Computed values

Task: estimate the r²SCAN result for La1 S6 Tb4 [Cmcm].
Answer: formation energy -2.40 eV/atom

Q: What does r²SCAN+rVV10 give for I3 Te1 Tl1 [P2_1/c]?
A: The formation energy is -0.32 eV/atom.

Q: What does r²SCAN give for LaFe4Al8 [I4/mmm]?
A: The formation energy is -0.34 eV/atom.

Task: estimate the r²SCAN result for Fe13Zn3 [Amm2].
Answer: formation energy 0.02 eV/atom

Q: What does r²SCAN give for B1 Ca1 N1 Ni1 [P4/nmm]?
A: The formation energy is -0.98 eV/atom.

Q: What does r²SCAN give for Zr3ZnN [Cmcm]?
A: The formation energy is -1.02 eV/atom.

Task: estimate the r²SCAN result for Cd2 Cu1 Hf1 [I4/mmm].
Answer: formation energy -0.06 eV/atom

Task: estimate the r²SCAN result for MoAlSi [P3212].
Answer: formation energy -0.41 eV/atom

Q: What does r²SCAN give for La3 Pd4 [R-3]?
A: The formation energy is -0.86 eV/atom.

Q: What does r²SCAN give for zirconium carbosulfide MAX phase?
A: The formation energy is -1.55 eV/atom.

Task: estimate the r²SCAN+rVV10 result for Cu1 Pb1 S3 Y1 [Pnma].
Answer: formation energy -1.32 eV/atom

Task: estimate the r²SCAN result for Am1 O6 Sr2 Zr1 [P4/mmm].
Answer: formation energy -3.21 eV/atom

Task: estimate the r²SCAN+U result for Al2V2O7 [C2/c].
Answer: formation energy -2.81 eV/atom

Task: estimate the r²SCAN result for Cu1 La2 Rb1 S4 [Cmcm].
Answer: formation energy -1.95 eV/atom

Task: estimate the r²SCAN result for Nb1 Sn2 [Fddd].
Answer: formation energy -0.11 eV/atom

Q: What does r²SCAN+rVV10 give for Bi2 S5 Sn2 [P-3m1]?
A: The formation energy is -0.43 eV/atom.

Q: What does r²SCAN give for B6 Ta3 Ti2 [Cmmm]?
A: The formation energy is -0.94 eV/atom.

Q: What does r²SCAN+rVV10 give for Li1 O4 Sc1 Si1 [Pnma]?
A: The formation energy is -3.27 eV/atom.

Q: What does r²SCAN give for Au1 In2 Na1 [Cmcm]?
A: The formation energy is -0.39 eV/atom.

Q: What does r²SCAN+rVV10 give for Cr2 Li2 O12 P3 [P-1]?
A: The formation energy is -2.44 eV/atom.

Q: What does HSE06 give for α-Bi2O2(SeO3)?
A: The formation energy is -1.06 eV/atom.
When it is measured, the formation enthalpy is -884.5 kJ/mol (polycrystal, 298.15 K, decomposition equilibrium).

Task: estimate the r²SCAN result for CuAuSiO3 [Cc] (no spin).
Answer: formation energy -1.45 eV/atom

Task: estimate the r²SCAN result for Fe1 Ge1 Ta4 [P4/mcc].
Answer: formation energy -0.20 eV/atom

Task: estimate the rev-vdW-DF2 result for Ge2 Te3 [P-31m].
Answer: formation energy -0.03 eV/atom

Task: estimate the r²SCAN result for As1 In3 S2 [Immm].
Answer: formation energy -0.49 eV/atom

Task: estimate the PBEsol result for Heusler ScPd2In.
Answer: formation energy -0.86 eV/atom

Task: estimate the r²SCAN result for Al4 As4 Hg1 S1 [R3m].
Answer: formation energy -0.58 eV/atom

Q: What does r²SCAN+rVV10 give for BiNiO3 (bismuth nickelate) [P2_1/c]?
A: The formation energy is -1.22 eV/atom.

Task: estimate the HSE06 result for Cu2 Ge1 Hg1 S3 Te1 [Cm].
Answer: formation energy -0.34 eV/atom

Task: estimate the r²SCAN+U result for brownmillerite (tetracalcium aluminoferrite).
Answer: formation energy -2.92 eV/atom
Experimentally, it has a formation enthalpy of -5090.3 kJ/mol for Ca4Al2Fe2O10 (293 K).

Q: What does r²SCAN give for W7Cr [R-3m]?
A: The formation energy is 0.07 eV/atom.

Q: What does r²SCAN0 give for SrP2O6 [P21/c]?
A: The formation energy is -2.80 eV/atom.
Experimentally, SrP2O6 (phase not stated) has a formation enthalpy of -587.5 kcal/mol, or -2.831 eV/atom (derived from vapour pressure data, Knudsen effusion).